First-principles data

compound & system & functional & remark & ΔE of ligand uptake [eV] \\
\hline
HfF4 (100) with one HfF4 unit added & reaction Hf(OCH3)* + F* + CH3OH(g) → Hf(OCH3)2* + HF(g) at the added Hf atom (originally bonded to 6 F), surface unit cell of 1.52 nm² & ωB97M-V//r2SCAN+rVV10 & not checked against measurements & 0.02 \\
amorphous GaF3 & reaction Ga* + F* + H(Me2amd)(g) → Ga(Me2amd)* + HF(g) (Me2amd = N,N'-dimethylacetamidinate) at a top Ga atom (originally bonded to 5 F), 1.39 nm² cell & r2SCAN+rVV10 & not checked against measurements; one site of one small amorphous model & -0.77 \\
fluorine-terminated m-HfO2(-111) with a F surface density of 18.3 nm⁻² & reaction Hf(SCH3)* + F* + CH3SH(g) → Hf(SCH3)2* + HF(g) at a top Hf atom (originally bonded to 6 F; already out on the surface, 6.3 Å from its lattice site), 1.31 nm² supercell with the surface rebuilt & r2SCAN+rVV10 & not checked against measurements; includes a rearrangement of the surface; the surface has many rebuilt forms, and lower ones may exist; the surface is metastable, as it has a lower form & 0.01 \\
fivefold site on the (100) surface of ScF3 & reaction Sc(THF)* + THF(g) → Sc(THF)2* at a top Sc atom (originally bonded to 5 F), surface unit cell of 1.62 nm² & ωB97M-V//r2SCAN+rVV10 & not checked against measurements; a state may be metastable; includes a rearrangement of the surface & -0.09 \\